Computed values

| crystal | system | theory | remark | result |
|---|---|---|---|---|
| SiH<sub>3</sub>Cl* → SiH<sub>2</sub>Cl* + H* on F-precovered, Si-terminated NbSi<sub>2</sub>(10-12) (16.3 F/nm²) | 1.53 nm² cell | r²SCAN+rVV10//rev-vdW-DF2 | the same calculation in rev-vdW-DF2 missed its lab check on clean surfaces' barriers; the surface itself rearranges; an adsorbed state may be short-lived; the layer rearranges into a higher form than its reference, and a lower one may exist; the layer has a lower arrangement that the search missed; the layer rearranges into a lower form than its reference; may include a further rebuilding of the surface; only an estimate, as no saddle converged | reverse activation barrier from the separately adsorbed products 0.21 eV |
| HCOOH* → COOH* + H* on Ru(10-15) precovered with 5.9 C<sub>2</sub>H<sub>5</sub>/nm² | 1.35 nm² cell | RPBE//rev-vdW-DF2 | the layer rearranges into a lower form than its reference; the layer rearranges into a higher form than its reference, and a lower one may exist; the layer has a lower arrangement that the search missed; the search may have missed a lower arrangement of the layer | reverse activation barrier from the separately adsorbed products 1.62 eV |
| surface step SiH<sub>2</sub>I<sub>2</sub>* → SiH<sub>2</sub>I* + I* on the Ni termination of δ-Ni<sub>2</sub>Si(100) (cell axes b < a < c) covered beforehand with 5.7 CO per nm² | 1.05 nm² cell | RPBE//rev-vdW-DF2 | the layer rearranges into a higher form than its reference, and a lower one may exist | reverse activation barrier from the separately adsorbed products 1.24 eV; transition-state energy relative to the gas-phase reactant 0.54 eV; ΔE<sub>a</sub>,app (covered − clean), with gas-phase reference states 1.63 eV |
| WCl<sub>6</sub>* + Si* → WCl<sub>5</sub>* + SiCl* on Si-terminated tetragonal WSi<sub>2</sub>(112) with a Si precoverage of 14.5 per nm² | 1.24 nm² cell | RPBE//rev-vdW-DF2 | the surface itself rearranges; the layer rearranges into a lower form than its reference; the search may have missed a lower arrangement of the layer | reverse activation barrier from the separately adsorbed products 2.09 eV |
| reaction NH* + O* → OH* + N* on Si-terminated CoSi2(111) precovered with 9.9 N per nm² | 1.12 nm² cell | RPBE//rev-vdW-DF2 | the surface itself rearranges; the layer rearranges into a higher form than its reference, and a lower one may exist; the program warned about an electronic state; may include a further rebuilding of the surface | reverse activation barrier from the separately adsorbed products 0.55 eV |
| reaction of adsorbed Si<sub>2</sub>H<sub>6</sub> with adsorbed chlorine to form adsorbed SiH<sub>3</sub>SiH<sub>2</sub> and adsorbed HCl on Ni/Si-terminated NiSi(111) carrying 6.9 preadsorbed Cl atoms per nm² | 1.16 nm² cell | rev-vdW-DF2 | this method missed its lab check on clean surfaces' barriers; the surface itself rearranges | reverse activation barrier from the separately adsorbed products 1.01 eV |
| the reaction SiH2Cl2* → SiH2Cl* + Cl* on Ru/Si-terminated CsCl-type RuSi(110) precovered with 2.1 tmm per nm² | 0.97 nm² cell, tmm: trimethylenemethane | r²SCAN+rVV10//rev-vdW-DF2 | the same calculation in rev-vdW-DF2 missed its lab check on clean surfaces' barriers; the barrier may be far too high, as the path may not begin at the reactant's lowest pose | reverse activation barrier from the separately adsorbed products 1.12 eV; transition-state energy relative to the gas-phase reactant -0.82 eV; ΔE<sub>a</sub>,app (covered − clean), with gas-phase reference states 0.05 eV |
| Si<sub>2</sub>H<sub>6</sub>* → 2 SiH<sub>3</sub>* at the Si-terminated tetragonal MoSi<sub>2</sub>(112) surface covered beforehand by 5.6 I per square nanometre | 1.24 nm² cell | RPBE//rev-vdW-DF2 | the surface itself rearranges; the barrier may be far too high, as the path may not begin at the reactant's lowest pose; the layer rearranges into a higher form than its reference, and a lower one may exist; the search may have missed a lower arrangement of the layer | reverse activation barrier from the separately adsorbed products 1.65 eV |
| reaction dmap* → CH3N(CH3)CH2C(CH3)O* + H* on Al/Ni-terminated NiAl(110) precovered with 2.4 dmap per nm² | 1.64 nm² cell, dmap: 1-dimethylamino-2-propoxide | r²SCAN+rVV10//rev-vdW-DF2 | the same calculation in rev-vdW-DF2 missed its lab check on clean surfaces' barriers; the layer rearranges into a lower form than its reference; the layer has a lower arrangement that the search missed; the layer rearranges into a higher form than its reference, and a lower one may exist | reverse activation barrier from the separately adsorbed products 0.58 eV |
| reaction C<sub>2</sub>H<sub>4</sub>* → 2 CH<sub>2</sub>* on Si-terminated NiSi<sub>2</sub>(111) precovered with 15.6 Si per nm² | 1.15 nm² cell | optB88-vdW//rev-vdW-DF2 | the same calculation in rev-vdW-DF2 missed its lab check on clean surfaces' barriers; the surface itself rearranges; an adsorbed state may be short-lived; the products may have a lower form, or attract | reverse activation barrier from the separately adsorbed products 1.56 eV |
| SiH<sub>4</sub>* → SiH<sub>3</sub>* + H* on F-precovered, Si-terminated Mo<sub>3</sub>Si(110) (17.7 F/nm²) | 1.35 nm² cell | optB88-vdW//rev-vdW-DF2 | the same calculation in rev-vdW-DF2 missed its lab check on clean surfaces' barriers; the surface itself rearranges; the layer rearranges into a higher form than its reference, and a lower one may exist; the barrier may be too high, as the path starts above the reactants' lowest state | reverse activation barrier from the separately adsorbed products 0.64 eV |
| the reaction AlH(CH3)2* → Al(CH3)2* + H* on Al/Co-terminated CoAl(110) precovered with 6.6 CH3 per nm² | 0.91 nm² cell | optB88-vdW//rev-vdW-DF2 | the same calculation in rev-vdW-DF2 missed its lab check on clean surfaces' barriers; the layer rearranges into a higher form than its reference, and a lower one may exist; an adsorbed state may be short-lived | reverse activation barrier from the separately adsorbed products 0.07 eV |